Computed values

Q: What does r²SCAN-D4//ωB97X-D3(BJ) give for gaseous MnCp(CO)(PH3) (name: carbonyl(cyclopentadienyl)(phosphine)manganese) (remark: not checked against measurements; a ground state's spin is unsure)?
A: The VEA is 0.44 eV and the EA_ad is 0.89 eV.

Task: estimate the PBE0-D3(BJ)//ωB97X-D3(BJ) result for gaseous BCl2(NH3) (name: amminedichloroboron) (remark: not checked against measurements; this method's vertical and adiabatic electronic energies are in an impossible order, so at least one is poor).
Answer: VEA 0.22 eV and adiabatic electron affinity for forming the anion as weakly bound fragments 0.25 eV

Q: What does r²SCAN-D4//ωB97X-D3(BJ) give for gaseous Ni(OH)(iPr-amd) (name: (N,N'-diisopropylacetamidinato)(hydroxo)nickel) (remark: not checked against measurements; the double hybrid and the other functionals disagree)?
A: The VEA is 0.59 eV.

Task: estimate the B2GP-PLYP-D3(BJ)//ωB97X-D3(BJ) result for gaseous CuF(hfac) (name: fluoro(hexafluoroacetylacetonato)copper) (remark: not checked against measurements; the double hybrid and the other functionals disagree).
Answer: VEA 3.21 eV and vertical detachment energy (VDE) of the anion 4.65 eV